Simulation summary

Ag2CuSn (space group Pmn21), (100) surface, 7.1 Å film by r2SCAN meta-GGA => electronic DOS in a window of about ±0.2 eV centered on the Fermi energy 0.308 states/eV per atom
TaMnIrAl (space group F-43m), (110) surface, 4.3 Å film by DFT-LDA (remark: doubtful) => electronic DOS in a window of about ±0.2 eV centered on the Fermi energy 1.121 states/eV per atom
D019 NbCo$_{3}$, (10$\bar{1}$0) surface, 9.0 Å thick layer by r2SCAN meta-GGA => electronic DOS in a window of about ±0.2 eV centered on the Fermi energy 1.307 states/eV per atom
Rb$_{2}$PdAgF$_{6}$ (space group No. 139), (100) surface, 12.2 Å thick layer by r2SCAN meta-GGA => electronic DOS in a window of about ±0.2 eV centered on the Fermi energy 0.351 states/eV per atom